Simulation summary

We ran DD-PBE0 on HSE06 geometries on a defect pair of S on a lattice site and B on a lattice site in Si (charge 0, spin 1/2, about C3v symmetry, nucleus: Si with 1 B at 2.02 Å and 3 Si at 2.36 to 2.38 Å, 2.02 Å from the atom with the most spin, mean of 3 alike) (remark: probably depends on the cell's size; the isotropic part lacks core polarization) and found that its isotropic HFCC of ²⁹Si is 12.3 MHz and its axial spin-dipolar term b of the ²⁹Si A-tensor (A∥ = a_iso + 2b) is 0.23 MHz.